clean Cu(111) single-crystal surface, ordered monolayer of the amine C8H19N (R-NH2 → RNH2*, R = octyl); BEEF-vdW on rev-vdW-DF2 geometries (remark: this kind of calculation missed its lab check; at one density or more, not every molecule is bonded to the surface); energetically most favorable coverage on a per-molecule basis (out of 3.64, 4.55 and 5.21) 5.21 molecules/nm²
aqueous-phase [MoOF(OH)$_{2}$(H$_{2}$O)$_{2}$], octahedral, doublet; B3LYP-D4/C-PCM with 12 explicit outer waters; av. Mo–F bond distance 1.987 Å; mean distance from molybdenum to its oxo oxygen atoms 1.685 Å; mean Mo–O(hydroxido) bond length 1.958 Å; mean molybdenum–oxygen distance for inner-sphere water ligands 2.271 Å; number of H-bonds donated to outer-shell waters 6; number of hydrogen bonds accepted from outer-sphere water molecules 4
MgAl2O4 spinel [Fd-3m], Cr on Mg's site; DD-RSH-CAM; r$_{min}$(Cr–O), charge state q = +1 1.88 Å; chromium displacement from the lattice site in the +1 charge state 0.03 Å; r$_{min}$(Cr–O), charge state q = 0 1.99 Å; chromium displacement from the lattice site in the 0 charge state 0.01 Å; r$_{min}$(Cr–O), charge state q = -1 2.09 Å; chromium displacement from the lattice site in the -1 charge state 0.01 Å
BaCu$_{2}$P$_{4}$ [#70], r2SCAN structure, axes a < b < c; r2SCAN; average Fermi velocity 4.14 ×10⁵ m/s
CCHCHC/Co(0001) adsorption system; rev-vdW-DF2; minimum adsorbate–surface C–Co distance 1.83 Å; longest C-C bond length in the adsorbate 1.46 Å; C–H bond distance in the adsorbate 1.09 Å
a-InGaO (In:Ga = 1:1), In atom (bonded to 6 O; 2.85 Å from the defect) at interstitial H (charge -1; as a hydroxyl; nearest metals Ga at 2.3 Å, In at 2.5 Å, In at 2.7 Å, In at 2.7 Å and In at 2.9 Å); r2SCAN (remark: such values missed their lab check, which had only other elements; a learned potential made the glass; metals trap two of the electrons, and in HSE06 such forms are almost never as stable as charge +1; the sign means little, as η is near 1); ¹¹⁵In C_Q -171 MHz; asymmetry parameter η of the electric field gradient tensor 0.95
clean (0001) facet of Ru, reaction [C6H17N2Si]* + HfCp(OMe)3 → OMe* + [C6H17N2Si]Hf(C5H5)(OMe)2* (HfCp(OMe)3 = (cyclopentadienyl)trimethoxohafnium) at a full inhibitor layer of bis(dimethylamino)dimethylsilane (bound by SiMe2(NMe2)2 → SiC6H17N2* + ½ H2; 1.9 per nm²), 1.57 nm² cell, gas at 10 Pa; transition-state theory on r2SCAN+rVV10 (remark: not checked against measurements; from a constrained structure, not a true saddle; with estimated vibrations); log10(ν / s⁻¹) of the reaction out of the adsorbed state at 250 °C 8.4; log10[k(250 °C)/s⁻¹] for the adsorbed precursor state reacting -15.2
α-AlF$_{3}$(01$\bar{1}$2) with one extra AlF$_{3}$ formula unit, reaction Al* + 3 F* + NMe3(g) → AlF3(NMe3)(g) at the added Al atom (originally bonded to 5 F), 1.92 nm² cell; rev-vdW-DF2//r2SCAN+rVV10 (remark: not checked against measurements); net reaction energy per atom removed 0.95 eV
aqueous conversion of [Co(HO2)2(H2O)3] (trigonal bipyramidal, quartet, ligand bound by 2 O, protonated at O ×2) to [Co(HO2)2(H2O)4] (octahedral, quartet, ligand bound by 2 O, protonated at O ×2), balanced by liquid water; ligand, in any protonation state: peroxide; PBE0-D3(BJ)/SMD//B3LYP-D4 with no outer waters (remark: not checked against measurements); ΔG⦵ at 25 °C 14.2 kJ/mol
gaseous CuEt⁺, doublet, cation of: ethylcopper; ωB97X-D3(BJ); charge on the Cu atom from Hirshfeld population analysis (HPA) 0.74 e; q$_{Hirshfeld}$(Et) 0.26 e; Hirshfeld atomic spin population of copper 0.34; ethyl group Hirshfeld spin population 0.66
polar orthorhombic (Pca21) Hf$_{0.5}$Zr$_{0.5}$O$_{2}$ with Ga on 12.5% of the cation sites and Ta on 12.5% of the cation sites, stress-free, one quasi-random Hf12Zr12Ga4Ta4O64 cell, uniform polarization reversal through the tetragonal structure; LDA (remark: not checked against measurements; the tetragonal structure is distorted); energy barrier to polarisation reversal, ΔE$_{b}$ 21.5 meV per formula unit; energy of the switched state referenced to the as-built state, dopants staying on the same sites -5.9 meV per formula unit; P$_{s}$ along c (ΔP/2) 44.9 μC cm⁻²
H⁻ production by DEA to gas-phase WHCl$_{2}$ with WCl$_{2}$ as the neutral fragment; ωB97M-V//ωB97X-D3(BJ) (remark: not checked against measurements; a ground state's spin is unsure); thermodynamic threshold (T = 0 K) 2.24 eV
beta-Ga$_{2}$O$_{3}$, pair made of an O vacancy defect and H in an interstitial position, on the O site with 4 Ga neighbours at a mean 2.01 Å, net spin 0 μB at charge +3 and 1 μB at charge +2, in a metastable form at charge +2; HISS (remark: one charge is never the lowest (negative U); the pair isn't bound at some charges; the host also self-traps holes; such values missed their lab check); photoluminescence linewidth at 0 K for recombination of a valence-band hole with the defect in charge state +2 0.47 eV
diamond cubic Si [#227], B in an interstitial position, net spin 0 μB at charge +1 and 1 μB at charge 0; HISS (remark: one charge is never the lowest (negative U); the carrier changes its orbital on the way; such barriers missed their lab check, and real ones can be far lower); classical hole capture barrier at charge 0 from the configuration coordinate diagram 0.36 eV
hydroxyl-covered monoclinic HfO$_{2}$(001) with a bridging OH density of 7.6 × 10¹⁴ cm⁻², surface O atom (bonded to H and 2 Hf; level with the surface's top heavy atom; one of 4 alike); r2SCAN ΔSCF on r2SCAN+rVV10 geometries (remark: its lab check passed, but had no case like this); O 1s binding energy (referenced to the vacuum level, calibrated to one measured line) 536.45 eV; ΔBE(O 1s) vs. the substrate peak 1.15 eV; initial-state component of the O 1s binding energy shift with respect to the substrate line 0.00 eV; final-state component of the O 1s CLS (referenced to the substrate line) 1.15 eV
uncovered (110) face of molybdenum, surface Mo atom (bonded to 10 Mo, and to O of the adsorbate; 0.1 Å above the adsorbate-free surface's top heavy atom; one of 2 alike) beside the adsorbed product of the step OMe* → O* + CH3* (earlier: OMe is adsorbed alone), coverage 0.89 per nm²; r2SCAN+rVV10 (remark: the product may have lower forms); shortest Mo–Mo bond length 2.70 Å; largest bonded Mo–Mo distance 3.14 Å; Mo–O bond length to the adsorbate 2.03 Å